Calculated properties

We ran r2SCAN+rVV10 on Cs₂Hg₂ZnTe₄ (Ibam, No. 72) and found that its magnetic moment per atom is 0.0 Bohr magnetons per atom. We ran DFT-r2SCAN on YZr₄C₄O (I4/m, No. 87) and found that its B0 is 205 GPa. We ran DFT-r2SCAN on a ZrCoGe(101) slab (Pnma, No. 62) and found that its work function φ is 3.5 eV. When Heusler Co2MnSi (Fm-3m) is calculated with DFT-r2SCAN, the B0 is 238 GPa. When Cs₄Au₃Cl (I4/mmm, No. 139) is calculated with DFT-r2SCAN, the ρ_calc is 5.11 g/cm³ and the energy above the convex hull of competing phases is 47 meV per atom. When AlSi4C4N (Pmc21) is calculated with DFT-r2SCAN, the B0 is 224 GPa. When Na₇LuSeS (P3m1, No. 156) is calculated with DFT-r2SCAN, the theoretical VBM–CBM gap is 0.0 eV. We ran r2SCAN with independent particles and HSE06's gap, at long wavelengths on Cu4Mg2HfTiO8 (C2) and found that its zero-frequency birefringence at the independent-particle level is 0.126 and its long-wavelength refractive index (IPA) is 2.24. We ran DFT-r2SCAN on HfSnO₄ (Cmmm, No. 65) (temperature: 300) and found that its lattice thermal conductivity along the most conductive direction at 300 K (BTE, r2SCAN) is 46.50 W/m-K, its isotopically pure average lattice thermal conductivity at 300 K (r2SCAN, BTE) is 33.54 W/m-K, its four-phonon contribution to the total scattering rate of heat-carrying phonons at 300 K (BTE, r2SCAN) is 3.6 %, its phonon mean-free-path at a normalised accumulated thermal conductivity of 0.5 at 300 K (Peierls–Boltzmann equation, r²SCAN) is 75.2 nm, its lattice thermal conductivity along the a axis at 300 K from the Boltzmann transport equation with r2SCAN is 25.28 W/m-K and its lattice thermal cond. κ_latt ∥ b (T = 300 K, r2SCAN, Boltzmann eq.) is 26.95 W/m-K. We ran DFT-r2SCAN on Cs2Hf7O15 (C2/m) and found that its ρ_calc is 7.45 g/cm³, its energy above the convex hull of competing phases is 32 meV per atom and its crystal binding energy relative to isolated atoms is 7.18 eV/atom. When Y₅GeS₄ (I4/m, No. 87) is calculated with DFT-PBEsol, the B0 is 94 GPa. When NiO (Fm-3m) (temperature: 300, grain: 20) is calculated with Boltzmann equation in r2SCAN+U (remark: without scattering by spins), the Tr(κph)/3 at 300 K from the phonon Boltzmann equation at the r2SCAN+U level is 42.03 W/m-K, the r2SCAN+U BTE phonon thermal conductivity κph in the direction of poorest heat conduction at 300 K is 42.03 W/m-K, the r2SCAN+U Boltzmann-transport phonon thermal conductivity anisotropy factor (highest/lowest direction) at T = 300 K is 1.00 and the κl,avg at T = 300 K and grain size d = 20 nm from r²SCAN+U is 11.1 W/m-K. When it is measured, the thermal conductivity is 20 W/(m K) (ceramic, 300 K, 11.5% porosity).